the reaction CH3OH* → CH3* + OH* on Rh(111) precovered with 1.9 (MeCp) per nm², 1.57 nm² cell by rev-vdW-DF2 -> breaking C-O bond distance at the TS 1.96 Å, transition-state imaginary-mode wavenumber with immobile slab atoms, sign dropped 596 cm^-1, Q_ads^TS (Bader, net) -0.23 e, ZPE correction to the forward barrier -0.10 eV
[Zr(C₃H₂O₄)₂(OH)(H₂O)₂]⁻ dissolved in water, pentagonal bipyramidal, singlet, ligand bound by 4 carboxyl O; ligand, in any protonation state: malonate by B3LYP-D4/C-PCM with 12 explicit outer waters -> average distance from zirconium to the coordinated carboxyl oxygen 2.154 Å, mean bond length ⟨Zr–OH⟩ 2.020 Å, average Zr–Ow bond distance 2.270 Å, nHB donated to outer-shell waters 4, number of H-bonds accepted from outer-shell waters 8
AlN:O (P6_3mc, N_O = 6.7×10²⁰ cm⁻³, substitutional on 1.39% of the N sublattice), neutral dopants in a periodic supercell, undoped r2SCAN lattice parameters, without SOC by LAK on r2SCAN geometries (remark: the same calculation in HSE06 missed its lab check) -> calculated shift in bandgap energy from the undoped to the doped crystal (host-like band edges) -0.169 eV
gas-phase ion-pair formation e⁻ + YCp2Br → YCpBr⁺ + Cp⁻ + e⁻ by ωB97M-V//ωB97X-D3(BJ) (remark: not checked against measurements) -> thermodynamic threshold (T = 0 K) 8.38 eV
clean (1̄11) face of ZrO₂ in the monoclinic phase, C atom (in C12H10Co2O6; bonded to O, C and 2 Co) of reacted dicobalt hexacarbonyl tert-butylacetylene (rearranged), adsorption density 0.75 nm⁻² by r2SCAN on r2SCAN+rVV10 geometries (remark: other products may be lower; less sure, as electrons probably drifted into a level that the hole pulls down) -> Q_Bader of C (final state, incl. core-hole charge) -0.20 e, Bader electrons gained by the adsorbate upon core-hole creation (overestimates the charge transfer) 0.19
silicon vacancy (V_Si) near the interface of SiO₂ with (001)-oriented Si₀.₇₅Ge₀.₂₅ coherently strained to silicon, 0.9 Å from interface 1 on the Si₀.₇₅Ge₀.₂₅ side by TASK (remark: one site in one model; one charge is only metastable; the defect moves or rebonds away from this site; includes a wider rearrangement of the stack; its rebonding leaves an atom further out short of a bond; the same calculation in HSE06 missed its lab check) -> thermodynamic charge transition level ε(-1/-2) referenced to the Si₀.₇₅Ge₀.₂₅ valence band maximum 1.21 eV
the reaction CH3CH(CH3)OH* → CH3C(CH3)OH* + H* on Mo(110) precovered with 10.7 F per nm², 1.12 nm² cell by harmonic transition-state theory on rev-vdW-DF2 (remark: this method missed its lab check on clean surfaces' barriers; the layer has a lower arrangement that the search missed; the barrier may be too high, as the path starts above the reactants' lowest state; the barrier may be too low, as DFT didn't follow the whole path; may be too fast, as any rise to the separated fragments isn't counted) -> log10 of the forward rate constant in s⁻¹ at 200 °C -2.1, log10 of the forward rate constant in s⁻¹ at 300 °C 0.6, log10 of the forward rate constant in s⁻¹ at 400 °C 2.5
C on Si's site with added H near the interface of nitrided SiO2 on the polar faces of 4H-SiC, 3.2 Å into the 4H-SiC from interface 1, the Si face, (0001), of 4H-SiC against nitrided SiO2 by HISS (remark: one site in one model; shallow levels aren't counted; the passivant doesn't stay bonded at the defect) -> equilibrium defect charge at EF − EV = 0, referenced to the 4H-SiC valence band 1 e, equilibrium charge state at EF = EC in 4H-SiC -1 e
CH₃OH(ads) → CH₂OH(ads) + H(ads) on Me-amd-precovered (2.4 nm⁻²) Ru(101̄5), 1.69 nm² cell, Me-amd: N,N'-dimethylacetamidinate by harmonic transition-state theory on optB88-vdW//rev-vdW-DF2 (remark: the same calculation in rev-vdW-DF2 missed its lab check on clean surfaces' barriers; any barrier to entering the layer is left out) -> log10 of the reactive sticking coefficient at 300 °C, neglecting site blocking by the layer -3.1
gas-phase reaction CoCp(chd) → CoCp + chd, chd: 1,3-cyclohexadiene by a collision-limit estimate on CCSD(T)//PBE0-D3(BJ) (remark: not checked against measurements; a large T1 diagnostic; the program warned about an electronic state) -> log10 of the upper limit to the high-pressure-limit rate constant (s⁻¹) at 200 °C -14.8, log10 of the upper limit to the high-pressure-limit rate constant (s⁻¹) at 300 °C -8.7, log10 of the upper limit to the high-pressure-limit rate constant (s⁻¹) at 400 °C -4.5
bare anatase TiO2(101), reaction Ti* + WCl6(g) → [1 W in Ti's place, with 2 Cl adsorbed]* + TiCl4(g) at a top Ti atom (originally bonded to 5 O), 1.55 nm² cell by ωB97M-V//r2SCAN+rVV10 (remark: not checked against measurements) -> conversion-step reaction energy (negative = exothermic) -1.72 eV
C substituting for Si at the coincidence interface of Pnma NiSi(010) with two sheets of graphene, most stable site, one solute atom per 1.13 nm², matched at 4:21 surface cells, rotated by 12.6°, graphene strained by 2.4% and 1% by r2SCAN+rVV10 (remark: an idealized interface, with no sites tried inside the graphene; a lower, rearranged form isn't counted) -> shortest C-Si distance from the solute 1.85 Å, shortest C-Ni distance from the solute 1.92 Å, Bader charge of solute C -1.85 e, atomic volume of the C solute (Voronoi) 12.8 Å³
3-atom Pd cluster on TiN(111) terminated by a complete F layer at the positions of the next N layer, lowest-energy structure lying parallel to the surface by r2SCAN+rVV10 (remark: an idealized termination) -> minimum Pd–Pd distance within the cluster 2.46 Å, shortest distance to a surface F atom 3.04 Å, Σq_Bader over the cluster atoms 0.04 e, cluster-projected net spin moment, Hirshfeld scheme 1.9 μ_B, E_adh (vs. isolated cluster at its as-adsorbed geometry, positive if bound) 0.59 eV
fluorinated β-phase Ga₂O₃(010) with 11.6 F per square nanometre, ligand transfer F* + AlCl(CH3)2 → Cl* + AlF(CH3)2, which hands Cl to a top Ga atom (originally bonded to 3 F and 2 O), A = 1.37 nm² per surface cell by HSE06-D3(BJ)//r2SCAN+rVV10 (remark: r2SCAN+rVV10 missed its lab check on barriers; a higher saddle may lie on the way; a lower path may exist; the surface is metastable, as it has a lower form) -> activation energy from the adsorbed state 0.45 eV, ETS relative to the separated reactants -1.82 eV, transition-state energy relative to the adsorbed products 0.34 eV
clean GaAs(001)-c(4×4)β, reaction SbH3(g) → SbH2* + H* (dissociative adsorption) at the two atoms of one dimer (bare As and bare As), the dimer is the middle one of its block, 1.28 nm² cell by r2SCAN+rVV10 (remark: other bonds change too) -> zero-point vibrational energy (ZPVE) correction to the reaction energy of the product relative to the separated reactants 0.05 eV
Hf(NMe2)4 adsorbed on GaN(0001), with three Cl for every four top Ga atoms, molecularly adsorbed at 0.95 per nm² by r2SCAN+rVV10 (remark: the gap nearly closes, so it's sensitive to the cell and method; the slab has an unscreened polarization field) -> net QTAIM charge of the adsorbate 0.13 e, adsorption-induced change in vacuum level, ΔE_vac -0.49 eV
fluorinated m-HfO₂(1̄11) with 18.3 F/nm², reaction Hf* + TMEDA(g) → Hf(TMEDA)* (TMEDA = tetramethylethylenediamine) at a top Hf atom (originally bonded to 6 F; already out on the surface, 6.3 Å from its lattice site), on a reconstructed surface, cell area 1.31 nm² by rev-vdW-DF2//r2SCAN+rVV10 (remark: not checked against measurements; the surface has many rebuilt forms, and lower ones may exist; the surface is metastable, as it has a lower form) -> reaction energy of the ligand's uptake -2.40 eV
the transition state of the gas-phase ligand exchange Mo(N(CH3)2)4 + Si2H6 → MoH(N(CH3)2)3 + CH3N(CH3)SiH2SiH3, singlet path by ωB97X-D3(BJ) -> imaginary frequency magnitude 82 cm^-1, Mo···Si separation in the additional bonding contact between the reactants 2.90 Å, bond order (Mayer) of the additional Mo···Si bonding interaction between the reactants 0.20, Hirshfeld fragment charge (first reactant) 0.24 e
gas-phase reaction Y(NMe2)3 → YH(NMe2)2 + MeN=CH2 by transition-state theory on ωB97M(2)//PBE0-D3(BJ) (remark: not checked against measurements; the saddle lies below the separated products) -> log10[k∞(200 °C)/s⁻¹] -1.5, log10[k∞(300 °C)/s⁻¹] 2.1
otherwise H-covered 4H-SiC(11-20), reaction N2(g) → N2* (addition to dangling bonds; one N atom bonds to each site) at two top atoms that face each other across a trough (bare Si and bare C), 1.07 nm² cell by rev-vdW-DF2//r2SCAN+rVV10 (remark: not checked against measurements) -> E(product) − E(separated reactants) -0.57 eV
Zn monomer on Pd(100) by transition-state theory on r2SCAN+rVV10 with PBEsol's prefactor (remark: this method missed its lab check on barriers; the slab's magnetism may be an artefact; the prefactor is assumed, and may be tenfold off) -> kex per path, adatom ↔ surface atom (T = 25 °C) 0.0018 s⁻¹, kex per path, adatom ↔ surface atom (T = 100 °C) 2.2 s⁻¹, kex per path, adatom ↔ surface atom (T = 250 °C) 7500 s⁻¹, kex per path, adatom ↔ surface atom (T = 400 °C) 680000 s⁻¹
monoclinic HfO2 (space group P21/c), As on O's site, threefold O site, charge +1, As relaxed off the site, like an interstitial beside a vacancy, no free-carrier scattering, 1e20 defects/cm³ by HSE06 (partly with r2SCAN force constants) + T-matrix and Boltzmann transport (remark: the same calculation in r2SCAN missed its lab check on dopants that give free carriers; the host's anharmonic force constants fit less well than usual) -> ⟨τph-def⁻¹⟩ at 1.5 THz (mass difference only) 0.17 ns⁻¹, ⟨τph-def⁻¹⟩ at 2 THz (mass difference only) 0.68 ns⁻¹, ⟨τph-def⁻¹⟩ at 3 THz (mass difference only) 18 ns⁻¹, ⟨τph-def⁻¹⟩ at 4 THz (mass difference only) 14 ns⁻¹, ⟨τph-def⁻¹⟩ at 6 THz (mass difference only) 26 ns⁻¹, ⟨τph-def⁻¹⟩ at 8 THz (mass difference only) 40 ns⁻¹
SiH₃Cl* → SiH₃* + Cl* step on CsCl-type RuSi(110) with Ru/Si termination and a PF₃ precoverage of 3.1 nm⁻², lateral cell area: 0.97 nm² by RPBE//rev-vdW-DF2 (remark: it may split as it lands; the barrier may be too high, as the path starts above the reactants' lowest state) -> energy barrier for the surface reaction from the adsorbed initial state 0.89 eV
2H-MoTe2 (P63/mmc) with Ti on 4.17% of the Mo sites (5.4×10²⁰ cm⁻³), bulk layered crystal, periodic array of neutral dopants, at the undoped r2SCAN+rVV10 lattice, site symmetry mm2, no spin-orbit coupling by r2SCAN on r2SCAN+rVV10 geometries (remark: not checked against measurements; another form is close in energy, and other methods may prefer it; its carriers are neither clearly free nor bound; the valence band edge is ill-defined) -> ΔE_VBM (doped − undoped, lowest sublevel, minority spin) -0.301 eV, spectral weight of the lowest-lying minority-spin level derived from the valence-band edge 18 %, ΔE on doping, 2nd-lowest split VBM level (minority spin) 0.025 eV, share of the valence-band-edge spectral weight in its second-lowest split component (minority spin) 21 %, doping shift of the third-lowest component of the split valence band edge, minority spin 0.240 eV, share of the valence band edge spectral weight carried by its third-lowest sublevel, minority spin 53 %
dissociation of adsorbed cyclo[C(CH₂CH₃)(SiI)CHCHCHCH] into adsorbed EtCp and SiI on the Co/Si-terminated (110) surface of CoSi₂ by r2SCAN+rVV10//rev-vdW-DF2 (remark: not checked against measurements) -> reaction energy E_rxn, non-interacting separate adsorbates -0.59 eV
the reactant complex of the gas-phase ligand exchange Ir(acac)3 + AlH3 → IrH(acac)2 + AlH2(acac), singlet; acac: acetylacetonate by ωB97X-D3(BJ) -> molar entropy at 298 K and 1 bar referenced to the isolated reactants -144.3 J/(mol K), Hirshfeld fragment charge (first reactant) 0.36 e
diamond-cubic Ge (space group Fd-3m), interstitial Co, at the measured lattice, charge +1, spin 1, about Td symmetry, nucleus: Ge with 4 Ge at 2.44 to 2.45 Å, 4.98 Å from the atom with the most spin, mean of 4 alike by PBEsol on HSE06 geometries -> net unpaired spin inside the atomic Voronoi polyhedron 0.000 electrons
shorted FeCAP made of (001)-oriented Pca21 Hf₀.₅Zr₀.₅O₂ and (0001)-oriented, molybdenum-terminated MoN electrodes, tFE = 8 cation layers, ordered alloy, MoN (NiAs type) strained to match the FE, single domain, abrupt electrode/FE interfaces, P = 0 for cubic fluorite by self-consistent HSE06 on r2SCAN+rVV10 geometries (remark: the same calculation in HSE06 missed its lab check; the electrode is strained by up to 8.1%; a hybrid is unreliable in the metal) -> Schottky barrier for electrons ΦBn (P away from the contact) 1.67 eV, Φn (P pointing toward the interface) 2.68 eV, p-type SBH (polarization away from the interface) 4.10 eV, hole SBH at the interface on the head side of the polarization vector 3.09 eV
W (wolfram) (space group Pm3̄n), Pt diffusion via vacancies, replacing tungsten, with a tungsten-site vacancy as its partner by DFT-r2SCAN -> Q_Bader(Pt), lowest-energy state -1.54 e, Pt magnetic moment in the lowest-energy configuration 0 μ_B, relaxation volume Ω_rel of the lowest-energy state -8.2 Å³, shortest Pt–W interatomic distance in the most stable configuration 2.78 Å
a-InGaZnO (In:Ga:Zn = 1:3:2), Ga atom (with a share of the trapped electrons; neighbours O at 1.87, 1.88 and 1.92 Å; nearest metal Ga at 2.39 Å; 1.69 Å from the defect) at an O vacancy (charge 0; the missing O was bonded to 2 Ga and 1 Zn; nearest metals Ga at 1.7 Å, Ga at 1.7 Å, Zn at 2.8 Å, Ga at 3.2 Å and Ga at 3.3 Å) by HSE06 on r2SCAN geometries (remark: such values missed their lab check; a learned potential made the glass) -> ⁷¹Ga quadrupolar coupling constant C_Q -23.2 MHz, EFG tensor asymmetry 0.06
amorphous In-Zn-O with In:Zn = 2:1, In atom (neighbours O at 2.09, 2.16, 2.19, 2.23 and 2.32 Å; H at 1.87 Å; nearest metal In at 3.00 Å; 1.87 Å from the defect) at interstitial H (charge -1; as H on metal; nearest metals In at 1.9 Å, In at 1.9 Å, In at 2.5 Å, In at 3.1 Å and In at 3.4 Å) by LAK on r2SCAN geometries (remark: such values missed their lab check, which had only other elements; a learned potential made the glass; the structure isn't a minimum in HSE06; usually not the lowest form at this charge; includes a lasting rearrangement of the glass) -> ¹¹⁵In C_Q -168 MHz, EFG tensor asymmetry 0.73
O vacancy with added S near the interface of orthorhombic Hf₀.₅Zr₀.₅O₂(100) on amorphous SiO₂, 0.3 Å beyond interface 1, inside orthorhombic Hf₀.₅Zr₀.₅O₂ by DFT-HSE06 (remark: one site in one model; this method missed its lab check) -> trap level Et(+2/0) referenced to EV of orthorhombic Hf₀.₅Zr₀.₅O₂ 2.57 eV, trap level Et(0/-1) referenced to EV of orthorhombic Hf₀.₅Zr₀.₅O₂ 5.36 eV